A slab cut parallel to the (0001) plane of AsTe2 (≈11 Å thick, Te → S substitution at the outermost Te sites) was studied in HSE06 (remark: doubtful), where its D(E) averaged from about 0.2 eV below to about 0.2 eV above EF equals 0.362 states/eV per atom.

L10 PtHg(110) surface (16.8 Å thick) was studied in r²SCAN+rVV10 (remark: doubtful), where its D(E) averaged from about 0.2 eV below to about 0.2 eV above EF equals 0.316 states/eV per atom.

Within r²SCAN+SOC, Rh3Ga2Al2(0001) surface (R-3m, rhombohedral) (20.2 Å thick) is found to have a D(E) averaged from about 0.2 eV below to about 0.2 eV above EF of 0.459 states/eV per atom.

Within HSE06, ordered PdIn0.5Ga0.5(10-10) surface (P6_3/mmc, hexagonal) (10.8 Å thick) is found to have a D(E) averaged from about 0.2 eV below to about 0.2 eV above EF of 0.322 states/eV per atom.

Within r2SCAN, a slab cut parallel to the (100) plane of SrIn2Bi (roughly 10 angstroms thick, using the ordered phase's crystallographic axes, outermost indium atoms replaced by thallium) (remark: doubtful) is found to have a D(E) averaged from about 0.2 eV below to about 0.2 eV above EF of 0.346 states/eV per atom.

Within r2SCAN, MgTi2Pt2 (P4/mbm, tetragonal) is found to have a D(E) averaged from about 0.2 eV below to about 0.2 eV above EF of 0.517 states/eV per atom.

Within r2SCAN, Co2Si3(0001) surface (P-3m1, trigonal) (18.5 Å thick) is found to have a D(E) averaged from about 0.2 eV below to about 0.2 eV above EF of 0.278 states/eV per atom, a DOS spin polarization near EF of 32.30 % and a max. atomic spin moment ms of 0.512 μB.

YCo2AlC(100) surface (Cmcm, orthorhombic) (5.7 Å thick) was studied in PBEsol, where its D(E) averaged from about 0.2 eV below to about 0.2 eV above EF equals 0.775 states/eV per atom.